With DFT (r2SCAN), we obtain for the (211) facet of Fe-Sn compound Fe5Sn7 (I4mm) a specific surface energy of 0.83 J/m^2.